Computed values

DFT-r2SCAN gives the C54 TiSi2(001) / about 5 Å of melt-quenched TaN / C54 TiSi2(001) junction (the lowest in energy of 3 small samples, listed from the bottom up, close-packed rows parallel, with a the shortest axis and c the longest) (remark: a learned potential made the glass; the film is partly ordered; the film has reacted with the leads) a net charge per unit area of the bottom TiSi$_2$ from Bader analysis of -0.8 e/nm², a net Bader charge of the TaN normalised by interface area of -0.9 e/nm² and an upper-TiSi$_2$ net Bader charge per unit area of 1.7 e/nm².
ωB97M-V/C-PCM//B3LYP-D4 gives the aqueous cleavage of the Si-O bond of Si(OSiH3)2Cl-OSiH3 (a cluster model of SiO2) by H3PO4 (3 further explicit waters, etchant at 1 mol/L, associative path) (remark: this method missed its lab check; the change with temperature is unreliable) a log10 of the per-bond transition state theory rate in s⁻¹ at 80 °C in 1 M etchant of -1.5 and a log10 of the per-bond transition state theory rate in s⁻¹ at 160 °C in 1 M etchant of -1.1.
transition-state theory on ωB97M-V//r²SCAN+rVV10 predicts that the reaction SiH4 → SiH3* + H* (opening one of the surface's Si-Si bonds) on H-passivated Si(110) with a single H bonded to every outermost Si atom (at a gas pressure of 10 Pa, in a 1.25 nm² simulation cell) (remark: r2SCAN+rVV10 missed its lab check on sticking probabilities; the product can fall back, so it assumes a further step that takes 1 s; with estimated vibrations) has a log10 of the net rate per site in s⁻¹ at 150 °C, ignoring competing reactions of -31.0, a log10 of the net rate per site in s⁻¹ at 250 °C, ignoring competing reactions of -24.7, a log10 of the net rate per site in s⁻¹ at 350 °C, ignoring competing reactions of -20.4 and a log10 of the net rate per site in s⁻¹ at 450 °C, ignoring competing reactions of -17.8.
RPBE predicts that a single Co adatom on Co(0001) with 25% of the surface-layer atoms replaced by Bi (remark: the adatom is metastable, as it's lower once it enters or rearranges the surface; the added element's arrangement is assumed) has a place-exchange energy with a surface atom of -1.591 eV.
r²SCAN+rVV10 on rev-vdW-DF2 geometries gives an ordered monolayer of the phosphonic acid C8H19O3P (R-PO(OH)2 → RPO3* + H2, R = octyl) on bare Ru(0001) (3.97 molecules per nm², 1 per cell) (remark: this kind of calculation missed its lab check; such changes were mostly too negative) a work function change upon coating of -1.07 eV.
r²SCAN on r²SCAN+rVV10 geometries gives an F atom (bonded to Si of the surface) of reacted atomic F (bonded to the surface, from which CH3 came loose) on am-SiO$_2$ with a surface concentration of 4.1 Si-CH$_3$ moieties per nm² (surface concentration Γ = 0.69 nm⁻²) (remark: one small patch, and a learned potential made the glass; other products may be lower) a Bader charge on F in the ground state of -0.84 e, a Bader charge on F in the core-hole state, including the charge of the hole of -0.01 e and an extra electrons in the adsorbate's Bader volumes with the core hole relative to the ground state (overestimate of charge transfer) of 0.17.
DFT-r2SCAN gives polar orthorhombic (Pca21) ZrO$_2$ with Ge on 6.25% of the cation sites ((001)-oriented film at 0% epitaxial strain, biaxial, one Zr$_{30}$Ge$_2$O$_{64}$ special quasirandom structure, uniform switching in which polar layers become spacers and vice versa) (remark: not checked against measurements) an activation barrier for ferroelectric switching of 14.5 meV per formula unit, an energy offset of the reversed-polarization state from the starting state, without dopant migration of 0.0 meV per formula unit and a half of the polarisation reversal 2P_s along the c-axis of 40.1 μC cm⁻².
DFT-r2SCAN predicts that an O atom (bonded to 3 Ga; 3.42 Å from the defect) at an O vacancy holding two H (charge +2; as one H on metal and a hydroxyl; the missing O was bonded to 1 In and 2 Ga; nearest metals Ga at 1.6 Å, In at 2.1 Å, Ga at 2.7 Å, Ga at 3.0 Å and In at 3.2 Å) in amorphous indium gallium oxide with an atomic In:Ga ratio of 1:1 (remark: such values missed their lab check; a learned potential made the glass) has a ¹⁷O C_Q of 5.37 MHz and an EFG asymmetry parameter η of 0.47.
r²SCAN on r²SCAN+rVV10 geometries gives a surface Al atom (bonded to 4 O, and to O of the adsorbate; 1.8 Å below the adsorbate-free surface's top heavy atom) beside reacted MeSO3H (split into CH3O3S (on Al) and H (on O)) on amorphous Al2O3 with 7.2 OH per nm² (coverage 0.90 per nm²) (remark: one small patch, and a learned potential made the glass; the surface is metastable, as it has a lower form; other products may be lower) a Bader charge on Al in the ground state of 2.53 e and a Bader charge on Al in the core-hole state, including the charge of the hole of 2.98 e.
HSE06 on r²SCAN geometries gives an In atom (neighbours O at 2.17, 2.17, 2.20, 2.22, 2.29 and 2.31 Å; nearest metal Zn at 3.04 Å; 4.66 Å from the defect) at an O vacancy (charge +1; the missing O was bonded to 1 Ga and 2 Zn; nearest metals Ga at 1.6 Å, Zn at 1.9 Å, Ga at 3.0 Å, Zn at 3.2 Å and Ga at 3.7 Å) in InGaZnO$_4$ in a low-density amorphous state at 5.53 g/cm³ (remark: not checked against measurements; a learned potential made the glass; this method's Ga and In couplings were 30 to 70% too small in two measured radicals; the isotropic part lacks core polarization; this form is never the stable one in HSE06) an isotropic hyperfine parameter a for In-115 of 34.8 MHz, a smallest-magnitude principal value of the ¹¹⁵In hyperfine tensor of 34.1 MHz, a second-strongest principal hyperfine coupling to the indium-115 nucleus of 34.5 MHz and a principal ¹¹⁵In hyperfine coupling constant of greatest magnitude of 35.8 MHz.
r²SCAN+rVV10 predicts that polar orthorhombic (Pca21) Hf0.5Zr0.5O2 with Y on 6.25% of the cation sites and compensating vacancies on 1.56% of the O sites ((111) film at 0% biaxial strain, one quasi-random Hf15Zr15Y2O63 cell) has an effective coordination number of Y of 6.4, an average bond distance of Y to its bonded neighbors of 2.258 angstrom, an effective coordination number of Hf of 6.7, an average bond distance of Hf to its bonded neighbors of 2.132 angstrom, an effective coordination number of Zr of 6.6 and an average bond distance of Zr to its bonded neighbors of 2.142 angstrom.
r²SCAN+rVV10 gives the reaction As-As + H2O → As-OH + H-As of one molecule with one As-As bond in amorphous As$_2$Se$_3$ network (at one 2.52 Å bond picked for a low transition state, with the attacked As bonded to 2 Se and 1 As, and the leaving As to 2 Se and 1 As at angles of 86° and 96° to the bond) (remark: this method missed its lab check on reaction energies; a learned potential made the glass; other bonds change too; includes a lasting rearrangement of the glass) a G(products) − G(reactants) at 25 °C with each gas at 1 bar of 0.97 eV, a G(products) − G(reactants) at 400 °C with each gas at 1 bar of 1.55 eV and a G(products) − G(reactants) at 900 °C with each gas at 1 bar of 2.27 eV.
r²SCAN+rVV10 predicts that a Pca2_1 Hf$_{0.5}$Zr$_{0.5}$O$_2$ (111) slab in vacuum (5 cation layers) (polarization along c, alternating Hf and Zr planes, 1 F⁻ adsorbed on the positive surface and as many O replaced by F on the negative surface per 45 Å² cell) (remark: not checked against measurements) has an average net cation charge from Bader analysis in cation layer 1, counted from the face with positive bound charge of 2.66 e, an average net cation charge from Bader analysis in cation layer 2, counted from the face with positive bound charge of 2.67 e, an average net cation charge from Bader analysis in cation layer 3, counted from the face with positive bound charge of 2.67 e, an average net cation charge from Bader analysis in cation layer 4, counted from the face with positive bound charge of 2.68 e and an average net cation charge from Bader analysis in cation layer 5, counted from the face with positive bound charge of 2.66 e.
rev-vdW-DF2 gives the reaction MoCp(CO)2(NO)(g) + 2 O2(g) → Mo(s) + 7 CO(g) + 5/2 H2(g) + 1/2 N2(g) (remark: this method missed its lab check, putting depositions too far uphill) an electronic energy of reaction of -1.37 eV, a ΔG$_{rxn}$ (200 °C, each gas at 1 bar) of -7.06 eV, a ΔG$_{rxn}$ (300 °C, each gas at 1 bar) of -8.07 eV and a ΔG$_{rxn}$ (400 °C, each gas at 1 bar) of -9.08 eV.
RPBE gives N at the Σ5 (001) twist grain boundary in fcc Cu (one solute atom per 0.64 nm²) (remark: the same calculation in r2SCAN missed its lab check) an E$_{seg}$ at the most stable segregation site, relative to an interstitial site in bulk Cu (negative if bound) of -0.47 eV.
DFT-r2SCAN gives fcc Rh(111) with one adsorbed Rh atom per cell (surface unit cell of area 100 Å²) (remark: not checked against measurements) a fraction of reflected electrons with conserved in-plane wavevector of 0.64 and an interband reflection probability of electrons of 0.41.
DD-PBE0 predicts that a +2 charged peroxide defect (self-trapped holes) in amorphous indium gallium zinc oxide (In:Ga:Zn = 5:1:3) (on atoms within a few Å of an O site at the top of the valence band, originally bonded to Zn at 1.95 Å, Zn at 2.05 Å, In at 2.15 Å, In at 2.19 Å) (remark: a learned potential made the glass; not checked against measurements, and a related check on crystals missed; one site in one model) has a (+2/0) charge transition level below the CBM of 1.78 eV and a (+2/0) charge transition level above the VBM of 1.19 eV.
r²SCAN+rVV10 with HSE06 band edges gives Ru$_\text{In}$ in zinc-blende InP [F$\bar{4}$3m] a q$_{max}$ (stable charge states) of 1 e.
DFT-r2SCAN gives a Zn atom (bonded to 4 O; 3.37 Å from the defect) at an O vacancy (charge +2; the missing O was bonded to 1 In and 3 Zn; nearest metals Zn at 2.1 Å, In at 2.2 Å, Zn at 2.3 Å, Zn at 2.4 Å and In at 3.4 Å) in amorphous indium zinc oxide with an atomic In:Zn ratio of 1:3 (remark: such values missed their lab check; a learned potential made the glass; includes a lasting rearrangement of the glass) a ⁶⁷Zn C_Q of -19.4 MHz and an EFG asymmetry parameter η of 0.80.
r²SCAN+rVV10 gives the P21/c phase of Hf$_{0.5}$Zr$_{0.5}$O$_2$ (Hf$_{16}$Zr$_{16}$O$_{64}$ SQS supercell, one configuration, matched to the polar phase's (011) plane at -2% biaxial strain, own lowest-energy orientation) (remark: not checked against measurements) a mean static dielectric constant at fixed strain of 20.5, a static permittivity normal to the film (at fixed strain, with its long axis at about 45° to the film's normal, its twofold axis in the film's plane and the normal within its acute angle) of 18.2, a mean high-frequency relative permittivity of 4.71, a smallest principal value of ε$_r$^S (static) of 15.9, an intermediate principal component of the static permittivity tensor (clamped) of 21.0 and a largest principal static dielectric constant at fixed strain of 24.7.
DFT-HSE06 predicts that As$_\text{Si}$ in β-Si$_3$N$_4$ [P6$_3$/m] (charge 0, spin 1/2, about Cs symmetry, nucleus: N with 3 Si at 1.72 to 1.74 Å, 4.52 Å from the atom with the most spin, mean of 2 alike) (remark: this charge is never the stable one) has a ¹⁴N principal hyperfine coupling constant (smallest in magnitude) of 6.00 MHz, a nitrogen-14 hyperfine interaction tensor eigenvalue with the middle absolute value of 6.10 MHz, a principal ¹⁴N hyperfine coupling constant of largest magnitude of 7.64 MHz and a core-polarization correction to the ¹⁴N Fermi-contact hyperfine coupling of -0.29 MHz.
scalar-relativistic r²SCAN gives the S–La pair (neutral atoms, isolated) (lowest state found, V(r)/(Z_1Z_2e²/4πε_0r)) (remark: not checked against measurements; r2SCAN's free La atom has a configuration that isn't the lowest in CCSD(T)) a screening function Φ(R = 1.6 Å) of 0.00118, a screening function Φ(R = 1.8 Å) of 2.14e-05, a screening function Φ(R = 2 Å) of -0.000632 and a screening function Φ(R = 2.2 Å) of -0.000970.
DFT-r2SCAN gives an In atom (bonded to 6 O; 3.38 Å from the defect) at interstitial H (charge -1; as H on metal; nearest metals Ga at 1.7 Å, In at 1.8 Å, Zn at 2.7 Å, In at 3.2 Å and In at 3.3 Å) in amorphous In-Ga-Zn oxide (In:Ga:Zn = 3:1:1) (remark: not checked against measurements; a learned potential made the glass; usually not the lowest form at this charge; without the cell's charged background, about 0.2 eV higher per unit of positive charge; with the core hole its sign may differ) an initial-state In 1s core-level binding energy shift relative to the In average in the defect-free film of 0.15 eV and an initial-state In 1s core-level binding energy shift relative to the same atom in the defect-free structure of -0.07 eV.
ωB97M-V//ωB97X-D3(BJ) predicts that the gas-phase dissociation BMe2Br⁺ → BMeBr⁺ + CH3 (remark: not checked against measurements) has a ΔE$_{diss}$(0 K) of 1.01 eV.